{"formula": "GdRh", "sg": "Pm-3m", "xc": "HSEsol", "μ_spin(Gd) [μ_B]": 7.10, "μ_spin(Rh) [μ_B]": 0.42}